Q: What does ωB97M-V/C-PCM//B3LYP-D4 give for W-N cleavage by aqueous OH⁻ etchant on surface-oxidized W nitride (surface cluster model WO2(OH)-NHWO2OH) (3 further explicit waters, etchant at 1 mol/L, hydrolysis) (remark: this method missed its lab check; the metal has fewer neighbors than in many solids, so may react far more easily than its film; the metal may hold too few waters; ωB97M-V's barriers on metals are below measured ones; forms with a further bridge, which can be much lower, were left out)?
A: The overall free-energy barrier ΔG‡ (25 °C, largest climb from the reactants or any earlier minimum) is 10.6 kJ/mol and the log10 of the per-bond transition state theory rate in s⁻¹ at 25 °C in 1 M etchant is 10.9.

Q: What does r2SCAN-D4/SMD//B3LYP-D4 give for the wet-etch step in which aqueous OH⁻ breaks the Zn-S bond of the ZnS cluster model Zn(OH)(H2O)2-SH (3 further explicit waters, etchant at 1 mol/L, hydrolysis) (remark: this method missed its lab check; the metal has fewer neighbors than in many solids, so may react far more easily than its film; the metal may hold too few waters; ωB97M-V's barriers on metals are below measured ones)?
A: The overall free-energy barrier ΔG‡ (25 °C, largest climb from the reactants or any earlier minimum) is 61.1 kJ/mol and the log10 of the per-bond transition state theory rate in s⁻¹ at 25 °C in 1 M etchant is 2.1.